compound  space group  functional  result
Sc6AuP2Se3  C2/m  r²SCAN  mean imaginary part of the interband dielectric function from 800 to 2500 nm 24
C8H14O4  P1  r2SCAN+rVV10  shear modulus of elasticity 5.0 GPa; Young's modulus E 13.4 GPa; Poisson's ratio 0.35; density 1.40 g/cm^3; bulk modulus 11.7 GPa; Ranganathan–Ostoja-Starzewski anisotropy index 4.7